Simulation summary

Task: estimate the r2SCAN+U result for the TaWO5(11-2) surface in No. 15 (O-terminated, with O, O and Ta2W2O4 beneath).
Answer: mean E_surf 0.79 J/m^2, energy of occupied surface states above the valence band maximum 1.02 eV and mean surface stress (fxx + fyy)/2 (tension positive) 2.6 N/m

Task: estimate the DFT-r2SCAN result for the Mo5Al22(010) surface in No. 43 (Al-terminated, with Al and Mo beneath and, on the other side, Al-terminated, with Al and Al beneath).
Answer: mean E_surf 1.43 J/m^2 and mean surface stress (fxx + fyy)/2 (tension positive) 0.9 N/m

Q: What does DFT-r2SCAN give for the Y6Ir2O(001) surface in No. 14 (O-terminated, with 2 Y beneath and, on the other side, terminated by 2 Y, with YIr beneath)?
A: The mean E_surf is 1.00 J/m^2 and the mean surface stress (fxx + fyy)/2 (tension positive) is 0.1 N/m.

Q: What does r2SCAN+rVV10 give for a (102) slab of diaboleite (Pb2Cu(OH)4Cl2) (Pb-terminated, with 2 O beneath and, on the other side, terminated by 2 H, with Cl beneath)?
A: The mean E_surf is 0.49 J/m^2 and the mean surface stress (fxx + fyy)/2 (tension positive) is 0.1 N/m.